Formula & Space group & Case & Theory & Remark & Result \\
\hline
zinc-blende SiGe & F$\bar{4}$3m, no. 216 & complex of a Si vacancy defect and P incorporated on the Ge sublattice, ordered-alloy cell, N↑ − N↓ equivalent to 0 μB with defect charge +1 and 1 μB with defect charge 0 & HSE06 & such energies were too low in their lab check & vertical emission energy for recombination of a conduction band electron with the defect in charge state +1 0.83 eV; optical ionization energy (vertical) for hole detrapping from charge +1 0.26 eV \\
beta-Si$_{3}$N$_{4}$ & - & complex of H at an interstitial site and a N vacancy defect, N site type: 3 × Si at mean 1.73 Å, spin polarization 1 μB at q = +1 and 0 μB at q = 0, metastable minimum used for q = 0 & DD-r²SCAN & one charge is never the lowest (negative U); a lower electronic state was found; such values missed their lab check & vertical emission energy for recombination of a conduction band electron with the defect in charge state +1 2.90 eV; vertical excitation energy from the defect level to the CBM, initial charge state 0 5.99 eV; vertical photoluminescence energy for hole capture at charge 0 0.97 eV; optical ionization energy (vertical) for hole detrapping from charge +1 4.05 eV \\
cubic diamond (C) & - & Al-vacancy complex, spin state with total moment 2 μB for defect charge -1 and 1 μB for defect charge -2 & HSE06 & such energies were too low in their lab check & vertical emission energy for recombination of a conduction band electron with the defect in charge state -1 2.39 eV; vertical excitation energy from the defect level to the CBM, initial charge state -2 2.51 eV; vertical photoluminescence energy for hole capture at charge -2 2.78 eV; optical ionization energy (vertical) for hole detrapping from charge -1 2.90 eV \\
InGaZnO4 & P2/m & Si on Ga's site next to a vacancy of In, with its cations ordered, on the In site with 6 O neighbours at a mean 2.19 Å, net spin 1 μB at charge +1 and 2 μB at charge 0, in a metastable form at charge +1 and 0 & DD-r²SCAN & the same atoms are lower as another defect; may be a broken-symmetry spin state; one charge is never the lowest (negative U); such values missed their lab check & vertical emission energy for recombination of a conduction band electron with the defect in charge state +1 2.55 eV; optical ionization energy (vertical) for hole detrapping from charge +1 1.54 eV \\
β-Ga$_{2}$O$_{3}$ & C2/m, no. 12 & complex of H at an interstitial site and a Ga vacancy defect, Ga site type: 4 × O at mean 1.84 Å, spin polarization 2 μB at q = 0 and 1 μB at q = -1, metastable minimum used for q = 0 & HSE06 & one charge is never the lowest (negative U); the spin is unsure; such energies were too low in their lab check & vertical emission energy for recombination of a conduction band electron with the defect in charge state 0 1.63 eV; vertical excitation energy from the defect level to the CBM, initial charge state -1 4.15 eV \\
anatase TiO$_{2}$ & - & Mg incorporated on the Ti sublattice, spin state with total moment 1 μB for defect charge +1 and 0 μB for defect charge 0 & DD-r²SCAN & the same atoms are lower as another defect; such values missed their lab check & vertical emission energy for recombination of a conduction band electron with the defect in charge state +1 1.38 eV \\
monoclinic ZrO$_{2}$ & - & Ga incorporated on the Zr sublattice, spin-polarized, total moment 2 μB at charge state +1 and 1 μB at charge state 0, not the lowest-energy structure but a metastable one at charge state 0 & HSE06 & the same atoms are lower as another defect; such energies were too low in their lab check & vertical emission energy for recombination of a conduction band electron with the defect in charge state +1 3.25 eV \\
diamond-cubic Ge & Fd-3m & Pd on Ge's site, net spin 1 μB at charge +1 and 0 μB at charge 0 & HISS & the spin is unsure; such values missed their lab check & vertical emission energy for recombination of a conduction band electron with the defect in charge state +1 0.82 eV; optical ionization energy (vertical) for hole detrapping from charge +1 0.25 eV \\